Calculated properties

Within HSE06+D3, tetragonal H8N2IBr [P4mm, No. 99] is found to have a density of 2.646 g/cm³, a mean distance to the nearest neighbour of 1.273 Å, a lattice constant a of 5.931 Å, a lattice constant c of 4.334 Å, a mean distance from I to its 4 nearest neighbours of 2.564 Å and a mean distance from Br to its 4 nearest neighbours of 2.392 Å.